Calculated properties

According to RPBE, C on S's site in 2H-WS2 [P63/mmc] (2H polytype, at the measured lattice, charge -2, C3v symmetry, local vibrational mode: the 3rd highest of 3, mostly of atoms other than the defect's C, in a phonon gap) (remark: its lab check passed, but had no case like this) has a mode frequency (harmonic) of 191 cm^-1.
At the r2SCAN ΔSCF on r2SCAN+rVV10 geometries level, a C atom (in C7H14HfN3; bonded to H, 2 C and Hf; one of 5 alike) of the adsorbed product of the step N-Hf(C5H5)(NMe2)2* + N2H4 → N-Hf(C5H5)(NMe2)(NHNH2)* + HNMe2 (earlier: HfCp(NMe2)3 binds at N-H and loses NMe2 as HNMe2) on (0001) surface of β-Si3N4 with NH2 and NH coverages of 6.0 and 6.0 nm⁻² (coverage 0.67 per nm²) (remark: not checked against measurements; the product may have lower forms) shows an initial-state part of the C 1s shift (relative to C bonded to H, 2 C and Hf in gaseous HfCp(NMe2)3) of -0.17 eV.
At the DD-PBE0 level, amorphous InGaZnO4 with one O atom replaced by Cl (at an O site originally bonded to Ga at 1.86 Å, Zn at 1.97 Å, In at 2.21 Å, Fermi level at the conduction band minimum, against ½Cl2 and ½O2) (remark: a learned potential made the glass; not checked against measurements; one site in one model; includes a lasting rearrangement of the glass) shows an E_f (q = +1) of 2.33 eV.
At the r2SCAN+rVV10 level, the reaction OH* + aniline → NHPh* + H2O (surface group's replacement) on hydroxylated bixbyite In2O3(111), with 3.4 bridging OH per nm² (1.78 nm² cell) (remark: not checked against measurements; a higher saddle may lie on the way; the path ends above the lowest product, and the step's own rise may be far lower; the product isn't quite the equation's) shows an E_a,overall incl. desorption (largest energy increase from any state to a later one) of 2.06 eV.
At the DFT (PBEsol) level, H on N's site in BN [F-43m] (neutral, H relaxed off the site) (remark: from a small supercell, whose images affect the defect strongly) shows a d(H–B) for the nearest B atom among the neighbours of H and of its original site of 1.12 angstrom and a d(H–B) for the 2nd–4th closest B neighboring H or its starting site of 1.94 angstrom.
According to r2SCAN+rVV10//rev-vdW-DF2, chlorine loss from adsorbed SiCl3I (SiCl3I* → SiCl2I* + Cl*) on the Ni/Si-terminated NiSi(010) slab with bulk axes b < a < c (remark: not checked against measurements) has a ΔE_rxn (species adsorbed separately) of -1.54 eV.
At the LC-ωPBE-D3(BJ)/SMD//B3LYP-D4 level, the oxidative attack of the ClO⁻ ion in water on the Si–Si bond of SiF2-Si at a (100)-type edge of the hydrogen-terminated Si10 cage model of silicon (3 further explicit waters, etchant at 1 mol/L, an alternative to the lowest path found, multistep oxidation) (remark: this method missed its lab check; rough, as a constrained structure stands in for a saddle; only the oxidant's O transfer was searched, and its Cl transfer may be much faster) shows a Δ‡G at 25 °C (greatest increase from the reactants or any preceding local minimum) of 43.6 kJ/mol.
According to r2SCAN meta-GGA, an O-decorated As vacancy near the Al2O3 interface on the Ga-terminated GaAs(001) surface (1.7 Å into the GaAs from interface 1, the upper cation-terminated (001) face of GaAs against Al2O3) (remark: one site in one model; a metastable level in HSE06; the same calculation in HSE06 missed its lab check) has a +1/0 CTL relative to the GaAs VBM of 0.66 eV and a 0/-1 CTL relative to the GaAs VBM of 0.76 eV.
According to DD-PBE0 on HSE06 geometries, Al on Zr's site next to Y on Hf's site in HfZrO4 [Pc] (polar orthorhombic phase, Hf and Zr in alternate (001) planes, charge -1, spin 1/2, about C1 symmetry, nucleus: Zr with 7 O at 2.02 to 2.40 Å, 2.4 Å from the atom with the most spin) (remark: this charge is never the stable one; the isotropic part lacks core polarization) has a Zr-91 spin-dipolar hyperfine constant A_dip (A∥ = A_iso + 2A_dip) of -0.23 MHz.
At the harmonic transition-state theory on rev-vdW-DF2 level, the reaction CCHNH* → CCHN* + H* on Co/Si-terminated CoSi2(110) (remark: this method missed its lab check on barriers) shows a log10 of the forward rate constant in s⁻¹ at 200 °C of 2.1, a log10 of the forward rate constant in s⁻¹ at 300 °C of 4.1, a log10 of the forward rate constant in s⁻¹ at 400 °C of 5.5 and a log10 k_b (s⁻¹ per site, unit coverages) at 300 °C of 4.6.
At the r2SCAN on HSE06 geometries level, a defect pair of hafnium incorporated on the aluminum sublattice and zinc incorporated on the aluminum sublattice in α-Al2O3 (charge +1, spin 1/2, about C1 symmetry, nucleus: O with 2 Al at 1.86 to 1.88 Å, 1 Hf at 2.09 Å and 1 Zn at 2.12 Å, 3.99 Å from the atom with the most spin) (remark: HSE06, which gave the structure, may spread the hole too far; in a test radical the isotropic part was over 25% off the all-electron value) shows an a_iso(¹⁷O) of -24.7 MHz and a ¹⁷O dipolar hyperfine coupling T (A∥ = a_iso + 2T) of -19.6 MHz.
According to r2SCAN meta-GGA, an In atom (bonded to 6 O; 3.70 Å from the defect) at interstitial H (charge -1; as H on metal; nearest metals In at 1.8 Å, In at 2.1 Å, In at 2.8 Å, In at 3.1 Å and In at 3.2 Å) in amorphous In-Zn oxide (In:Zn = 5:1) (remark: not checked against measurements; a learned potential made the glass; usually not the lowest form at this charge; without the cell's charged background, about 0.2 eV higher per unit of positive charge; with the core hole its sign may differ) has an initial-state In 1s core-level shift (CLS) from the mean In binding energy in the defect-free film of -0.63 eV and an initial-state contribution to the In 1s binding energy shift, referenced to the same atom with no defect present of -0.08 eV.
According to ωB97X-D3(BJ), the gas-phase ligand exchange ScCl3 + Si(CH3)3(N(CH3)2) → Sc(N(CH3)2)Cl2 + SiCl(CH3)3 has a ΔS‡(298 K, 1 bar) relative to separated reactants on the singlet surface of -204.6 J/(mol K) and a vibrational zero-point component of Δ‡H on the singlet PES referenced to the separated reactants of 7.4 kJ/mol.
At the r2SCAN+rVV10 level, a substrate-free alpha-Al2O3 film (R-3c corundum) with (0001) orientation and 7 layers of cations (indexed on a 4.8 × 4.8 × 13.0 Å cell, 2×2 cell, bare, doped with 1 Sc for Al per 78 Å² cell, dopants in the outermost cation layer) (remark: this method missed its lab check) shows a Sc dopant segregation energy from the center of the film (negative favors segregation) of -0.614 eV per Sc.
According to ωB97X-D3(BJ), the gas-phase conversion of AlH(CH3)2 to AlH(CH3)(OOH) via protonolysis by H2O2 with release of CH4 has a d(Al–O) of the new bond in the first product of 1.79 angstrom, a Mayer bond index for the Al-O bond formed in the first product of 1.29, an Al Hirshfeld charge (first product) of 0.52 e, a H-C distance (new bond, second product) of 1.10 angstrom and a BO_Mayer(H–C) of the new bond in product 2 of 1.00.
At the scalar-relativistic r2SCAN level, a two-atom system of uncharged Lu and Hg in free space (lowest electronic state found, spin-unrestricted) shows a ⟨S²⟩ value at R = 1.6 Å of 3.76, a ⟨S²⟩ value at R = 1.8 Å of 1.00, a ⟨S²⟩ value at R = 2 Å of 0.93, a ⟨S²⟩ value at R = 2.2 Å of 0.91, a ⟨S²⟩ value at R = 2.4 Å of 0.91 and a ⟨S²⟩ value at R = 2.6 Å of 0.90.
According to DFT (PBEsol), tantalum at a coherent Σ3 (111)[1-10] twin boundary in face-centered cubic rhodium (1.33 solute atoms per nm²) (remark: the same calculation in r2SCAN missed its lab check) has a ΔE_seg of the lowest-energy segregation site vs. the most stable bulk Rh site (negative = favourable) of -0.08 eV.
At the HSE06 on r2SCAN geometries level, cubic SrTiO3 (Pm-3m) with Ge on 6.25% of the Ti sites (1.0×10²¹ cm⁻³) (periodic array of neutral dopants, at the undoped r2SCAN lattice, no spin-orbit coupling) (remark: not checked against measurements) shows a valence-band shift ΔE_v relative to the undoped crystal, aligned at the host cores of 0.010 eV, a Bloch character retained by the valence band edge of 100 %, a Ge contribution to the valence band maximum of 0.0 %, a ΔE_CBM (doped minus undoped, host cores aligned) of 0.049 eV, a spectral weight P_Km(k) of the conduction band edge state of 83 % and a Ge-projected weight of the conduction-band edge of 0.0 %.
At the RPBE//rev-vdW-DF2 level, NH3 on F/Mo(321) at an F precoverage of 10.8 atoms/nm² (1.11 nm² cell) (remark: the same calculation in rev-vdW-DF2 missed its lab check on clean surfaces) shows an E_ads (negative if bound) of -0.27 eV and a shift in adsorption energy vs. the clean surface (positive if weaker) of 0.49 eV.
At the ωB97M-V/SMD//B3LYP-D4 with 12 explicit outer waters and a learned potential's vibrations level, the aqueous conversion of [TeO2(C2H4NO2)2(OH)]⁻ (octahedral, singlet, ligand bound by 2 amine N and 1 carboxyl O) to [TeO2(C2H4NO2)(C2H5NO2)(OH)2]⁻ (octahedral, singlet, ligand bound by 1 amine N and 1 carboxyl O, protonated at amine N) (balanced by liquid water; ligand, in any protonation state: glycinate) (remark: not checked against measurements; unsure by about 10 kJ/mol) shows a standard Gibbs free energy change at 25 °C of 14.0 kJ/mol.
According to r2SCAN+rVV10 on rescaled r2SCAN geometries, the bound P–vacancy pair, with the vacancy on the Nb site, in tetragonal Al3Nb [I4/mmm] (P next to 8 Al, including the vacancy's formation, P taken from P2 gas, removed Nb referred to the pure element) (remark: not checked against measurements) has a solution energy without ZPE correction of 2.09 eV and a ZPE-corrected solution energy (ZPE from r2SCAN) of 2.12 eV.
According to rev-vdW-DF2, the reaction Ru(CH2CHCHCH2)(PhEt)* → Ru(CH2CHCHCH2)* + PhEt* on Ru(10-15) precovered with 11.8 H per nm² (1.69 nm² cell, PhEt: ethylbenzene) (remark: this method missed its lab check on clean surfaces' barriers) has a transition-state energy relative to the gas-phase reactant of -2.87 eV.
At the HSE06 hybrid DFT level, a defect pair of calcium incorporated on the aluminum sublattice and zinc incorporated on the aluminum sublattice in AlN (in its lowest form at each charge) (remark: not checked against measurements) shows a change in defect formation energy at -1.5% volumetric strain under hydrostatic deformation, charge state -1, Fermi level at the VBM of 317 meV, a change in defect formation energy at +1.5% volumetric strain under hydrostatic deformation, charge state -1, Fermi level at the VBM of -314 meV, a ΔE_form (-2% biaxial strain, (001) plane, q = -1, E_F at VBM) of 900 meV, a ΔE_form (+2% biaxial strain, (001) plane, q = -1, E_F at VBM) of -962 meV, a formation energy at -1% strain under [100] uniaxial stress relative to the unstrained crystal, charge state -1, energetically most favourable orientation, Fermi level at the valence band maximum of 164 meV and a formation energy at +1% strain under [100] uniaxial stress relative to the unstrained crystal, charge state -1, energetically most favourable orientation, Fermi level at the valence band maximum of -174 meV.
According to DD-PBE0 on HSE06 geometries, a defect pair of aluminum incorporated on the hafnium sublattice and an interstitial hydrogen atom in orthorhombic HfO2 [Pca2_1] (charge +1, spin 1/2, about C1 symmetry, nucleus: Hf with 7 O at 2.05 to 2.26 Å, 2.13 Å from the atom with the most spin) (remark: a lower, rearranged state exists; the electron may be partly the host's own) has a site spin magnetisation (Voronoi-cell integration) of -0.007 electrons.
According to harmonic transition-state theory on optB88-vdW//rev-vdW-DF2, the dissociation of adsorbed CH3CH2I into adsorbed CH2CH2I and H on Ir(111) with 1.9 preadsorbed Cp ligands per nm² (1.61 nm² cell) (remark: the same calculation in rev-vdW-DF2 missed its lab check on clean surfaces' barriers; the layer has a lower arrangement that the search missed; any barrier to entering the layer is left out; further bonds break past the saddle) has a log10(s_r) at 300 °C, with s_r the reactive sticking coefficient without blocking by the layer of 0.0.
At the r2SCAN on r2SCAN+rVV10 geometries level, a surface O atom (bonded to H and Si, and to Mg of the adsorbate; level with the adsorbate-free surface's top heavy atom; one of 2 alike) beside the adsorbed product of the step O-Mg(C5H5)* + O3 → O-Mg(C5H5O3)* (earlier: MgCp2 binds at O-H and loses Cp as CpH) on low-cristobalite SiO2 (101) facet terminated by single silanols at 4.9/nm² (coverage 0.61 per nm²) (remark: the product may have lower forms) shows a net Bader charge of the oxygen atom in the ground state of -1.52 e and a final-state partial charge on O from Bader analysis, including the charge of the core hole of -1.02 e.
At the r2SCAN+rVV10 level, a single Sb adatom on uncoated MgO(100) (unreacted with the surface) (remark: this method missed its lab check) shows a −E_ads, relative to the free atom (positive for stable adsorption) of 0.68 eV.
At the r2SCAN-D4//ωB97X-D3(BJ) level, the product complex of the gas-phase reaction Ru(C2H5)Cp(CO)2 + Si(OH)3(Si(OH)3) → Ru(Si(OH)3)Cp(CO)2 + Si(OH)3(CH2CH3) (singlet; second reactant: a molecular model of an oxygen vacancy, which is an Si-Si bond; surface modeled: silica) (remark: not checked against measurements) shows an enthalpy relative to the separated reactants at 298 K of -205.3 kJ/mol.
According to r2SCAN meta-GGA, a defect pair of fluorine incorporated on the sulfur sublattice and niobium incorporated on the molybdenum sublattice in molybdenite (MoS2) [P6_3/mmc] (2H polytype, at the measured lattice, charge 0, atom: F with 2 Mo at 2.21 Å, 1 Nb at 2.22 Å and 1 S at 2.82 Å, part of the defect) has a net Bader charge on F in the ground state of -0.72 e.
At the DFT (PBEsol) level, the band of the twist of GeH2 bonded to two Ge (one mode per cell) at the reacting site after the step Ge2H6(g) → Ge2H5* + H* (at neighbouring atoms of two dimers in one row (bare Si and bare Ge)) on bare Si(001) slab with the (2×1) reconstruction (2.4 nm² cell) (remark: the product may have lower forms) shows a harmonic normal-mode frequency of 579 cm^-1.
At the r2SCAN meta-GGA level, the nearest metal to an H on metal at an O vacancy holding one H (charge +1) in amorphous Ga-Zn-O with Ga:Zn = 1:5 (remark: such values missed their lab check; a learned potential made the glass; some sites include a lasting rearrangement of the glass) shows a maximum magnitude of C_Q(⁷¹Ga) over 10 such Ga sites of 29.0 MHz and a SD (1σ) of absolute ⁷¹Ga C_Q values (10 Ga sites) of 7.2 MHz.
At the r2SCAN meta-GGA level, GaSb (F-43m) with C on 6.25% of the Sb sites (1.1×10²¹ cm⁻³) (periodic array of neutral dopants, at the undoped r2SCAN+rVV10 lattice, no spin-orbit coupling) (remark: not checked against measurements) shows a valence-band shift ΔE_v relative to the undoped crystal, aligned at the host cores of 0.008 eV, a Bloch character retained by the valence band edge of 91 %, a C contribution to the valence band maximum of 2.4 %, a ΔE_CBM (doped minus undoped, host cores aligned) of -0.443 eV, a spectral weight P_Km(k) of the conduction band edge state of 80 % and a C-projected weight of the conduction-band edge of 5.2 %.